* OH-terminated α-cristobalite SiO2(101) with 4.9 OH nm⁻² as single silanols, reaction O-H* + Ta(OEt)5 → O-Ta(OEt)4* + EtOH (first ligand exchange), A_cell = 1.63 nm²: HSE06-D3(BJ)//r2SCAN+rVV10 with a ωB97M-V cluster correction (remark: r2SCAN+rVV10 missed its lab check on barriers) intrinsic activation energy (adsorbed state to transition state) 0.06 eV, transition state energy E_TS referenced to the non-interacting reactants -1.63 eV, reverse barrier height measured from the adsorbed product state 0.56 eV
* Ge(111), with one H on each top Ge atom, etch step (*Ge)GeH2F → *GeF + GeH2(g) (GeH2 leaving), 1.25 nm² cell: HSE06-D3(BJ)//r2SCAN+rVV10 with a ωB97M-V cluster correction (remark: r2SCAN+rVV10 missed its lab check on barriers; the products lie above the transition state; the saddle covers only part of the step) activation energy E_a 1.60 eV, overall activation barrier including desorption (largest uphill energy difference from any state to a later one) 2.23 eV